DFT results

HSE gives Sc2GaN3 in Immm (+2.4% biaxial strain in the (001) plane) a calculated smallest direct gap of 2.996 eV.

r²SCAN gives Cs3Bi3Se5S in Cm a highest Γ-point phonon frequency of the simulation cell of 198.0 cm⁻¹ and a ΔH_mix relative to CsBiSe2 (R3m) and CsBiS2 (R3m) of 1.676 meV/atom.

r²SCAN predicts that the magnesium iron oxide MgFeO2 in P4/mmm (remark: doubtful: the run may have ended in a false, metastable or unconverged electronic or spin state; without LO-TO splitting) has a highest phonon wavenumber at q = 0 (without LO–TO splitting) of 478 cm⁻¹.

rev-vdW-DF2 gives the lanthanum gold antimonide LaAuSb in P3m1 a DOS within ~0.2 eV of E_F of 0.593 states/eV per atom and an average v_F of 4.010 10⁵ m/s.

PET-OMat-S (machine-learned potential) gives the rhenium vanadium boride ReVB2 in Amm2 a shear modulus (VRH average) of 171.6 GPa, a Young's modulus (Voigt–Reuss–Hill average) of 431.3 GPa, a VRH Poisson's ratio of 0.257, a polycrystalline P-wave velocity of 6.832 km s⁻¹, a S-wave velocity of the polycrystalline material of 3.909 km s⁻¹ and a Debye temperature from elastic wave velocities of 609.1 K.

r²SCAN gives MgInAlSeS3 in P1 a highest Γ-point phonon frequency of the simulation cell of 445.2 cm⁻¹ and a ΔH_mix relative to MgInAlSe4 (I-4) and MgInAlS4 (I-4) of 2.386 meV/atom.

optB88-vdW predicts that K3ClBr2 in P-3m1 (P = 2 GPa) has a V/N of 31.1 Å^3/atom.

GGA-PBEsol predicts that Li7O2Cl3 in I4/mmm (at 6 GPa) has a V/N of 11.1 Å^3/atom.

rVV10 predicts that LuH2Cl in R-3m has a bulk modulus K of 45 GPa.

HSE predicts that the beryllium telluride BeTe in F-43m (+2.4% (110) biaxial strain, out-of-plane dimension fixed) has a calculated VBM–CBM gap of 2.69 eV. As measured, unstrained BeTe (F-43m) has a band gap of 2.8 eV (indirect).

r²SCAN predicts that TiPdCoGa intermetallic in F-43m has a magnetization M of 0.47 μB/atom.

SG4 predicts that Ti2InN in P63/mmc has a DOS within ~0.2 eV of E_F of 0.554 states/eV per atom.

PET-OMAD-S (machine-learned potential) predicts that the strontium gold oxide SrAuO2 in P4/mmm (remark: without LO-TO splitting) has a highest phonon wavenumber at q = 0 (without LO–TO splitting) of 535 cm⁻¹.

HSE gives Sc3SiN in P4/mbm a formation energy per atom of -1.21 eV/atom.

GGA-PBEsol gives the ruthenium aluminum oxide RuAlO4 in P21/c a unit-cell edge length a of 5.326 Å, a lattice parameter b of 4.443 Å, a cell length c of 5.345 Å, a volumetric mass density of 5.503 g/cm^3, a mean nearest-neighbour (NN) spacing of 1.901 Å and a β (conventional cell) of 113.6 deg.

HSE gives TiV3CN3 in Pm-3m a bulk modulus K of 344 GPa.